Computed values

* ordered Mg0.125Zn0.875Se (No. 216), Sr-for-Zn substitution (SrZn), ordered-alloy cell, site 4b, Se coordination number 4, mean interatomic distance to these Se atoms 2.47 Å: DFT-HSE06 only stable charge state q 0.00 e